PET-OMat-S (machine-learned potential) gives orthorhombic Mg₂NiCd₂Zn in F222 a lowest Γ-point phonon frequency excluding acoustic modes (imaginary reported as negative) of 35.22 1/cm.
MACE-MPA-0 (machine-learned potential) gives cubic AgOsCa₂O₆ in Fm-3m a formation enthalpy of -1.57 eV/atom.
r²SCAN+rVV10 predicts that NbMoSe4 in P-6m2 (-2.4% biaxial strain in the (0001) plane) has a density of electronic states g(E) within roughly 0.2 eV on either side of the Fermi level of 0.447 states/eV per atom.
PBE predicts that hexagonal Y₅Si₃C in P6₃/mcm (ε_[1-100] = +1.2%, uniaxial) has a mean atomic volume of 22.2 Å3/atom.